DFT results

Calculations on NiAlP in F-43m with PBEsol yield a lowest optical phonon at the zone centre (negative if imaginary) of 258.2 cm⁻¹.
Calculations on Pd3Cu2 in P4/mmm with SevenNet-0 (machine-learned potential) yield a lowest optical phonon at the zone centre (negative if imaginary) of 49.49 cm⁻¹.
Calculations on LaAgOSe in P4/nmm with PBEsol yield a lowest optical phonon at the zone centre (negative if imaginary) of 46.62 cm⁻¹.
With PBEsol, we obtain for Cs2SnCl2At2 in I4/mmm a lowest optical phonon at the zone centre (negative if imaginary) of 20.49 cm⁻¹.
Calculations on Nb2W5 in R-3m with PBEsol yield a lowest optical phonon at the zone centre (negative if imaginary) of 140.3 cm⁻¹.
Calculations on Pd5Cu2Sb in I4/mmm with PBEsol yield a lowest optical phonon at the zone centre (negative if imaginary) of 104.9 cm⁻¹.
Calculations on Hf2SSe3 in Pmn21 with PET-OMAD-S+D3(BJ) (machine-learned potential) yield a lowest optical phonon at the zone centre (negative if imaginary) of 25.25 cm⁻¹.
With PET-OMat-S (machine-learned potential), we obtain for Ti5GeSb2 in I4/mcm a lowest optical phonon at the zone centre (negative if imaginary) of 82.87 cm⁻¹.
Calculations on V3WRu2 in Cmmm with PBEsol yield a lowest optical phonon at the zone centre (negative if imaginary) of 134.1 cm⁻¹.
Calculations on RbGaPH in P3m1 with PET-MAD-S 1.6 (machine-learned potential) yield a lowest optical phonon at the zone centre (negative if imaginary) of 88.53 cm⁻¹.
With MACE-MPA-0 (machine-learned potential), we obtain for Ti2CO in I41/amd a lowest optical phonon at the zone centre (negative if imaginary) of 212.4 cm⁻¹.
With PBEsol, we obtain for ZnIr2Sn2 in P-3m1 a lowest optical phonon at the zone centre (negative if imaginary) of 76.76 cm⁻¹.